DFT results

Crystal	Theory	log₁₀ of the forward rate constant k$_f$ (s⁻¹) at 200 °C	log₁₀ of the forward rate constant k$_f$ (s⁻¹) at 300 °C	log₁₀ of the forward rate constant k$_f$ (s⁻¹) at 400 °C	log10 of the backward rate constant in site⁻¹ s⁻¹ at 300 °C and unit coverages
H-transfer step from adsorbed CH$_3$C(C)C(C)CH to the Ru(10-11) surface, CH$_3$C(C)C(C)CH* → CH$_2$C(C)C(C)CH* + H*	harmonic transition-state theory on RPBE//rev-vdW-DF2	6.1	7.2	8.0	6.3